According to r2SCAN, the (2-1-13) surface plane of SrBiO3 (R3, No. 146) (remark: may be polar) has a surface energy per unit area of 0.8 J/m².
At the r2SCAN level, the (110) surface of LiGe2N3 (Cmc21) shows a surface energy per unit area of 1.5 J/m².
According to r2SCAN+rVV10, the (11-1) surface of Ag4TeSe2 (P1) (remark: perhaps lowered by a distortion) has a surface energy per unit area of 0.5 J/m².
According to r2SCAN+rVV10, the (01-12) surface of GeTe2 (P-3m1) has a surface energy per unit area of 0.3 J/m².
At the r2SCAN+rVV10 level, the (041) surface plane of HfTa2C (Cmmm, No. 65) shows a surface energy per unit area of 3.1 J/m².
At the r2SCAN level, the (11-2) surface of MgZn15Ge16As8P24 (P1) shows a surface energy per unit area of 0.9 J/m².
According to r2SCAN, the (010) surface plane of HfZr5N3 (Cmmm, No. 65) has a surface energy per unit area of 2.2 J/m².
As measured, the (111) surface of Ge (Fd-3m) has a surface energy of 1.06 J/m² ((111) face, specific surface energy of cleavage plane, near liquid nitrogen temperature). According to r2SCAN, the (111) surface plane of α-Ge has a surface energy per unit area of 1.4 J/m².
At the r2SCAN level, the (001) surface plane of TiMoGe (Pnma, No. 62) shows a surface energy per unit area of 2.2 J/m².
At the r2SCAN level, the (221) surface plane of Ti6ZnGa (Pm-3, No. 200) shows a surface energy per unit area of 2.1 J/m².
At the r2SCAN+rVV10 level, the (132) surface plane of HgZn2S3 (Fdd2, No. 43) shows a surface energy per unit area of 0.6 J/m².
At the r2SCAN+D4 level, the (041) surface plane of ZrGeTe4 (Cmc2_1, No. 36) shows a surface energy per unit area of 0.2 J/m².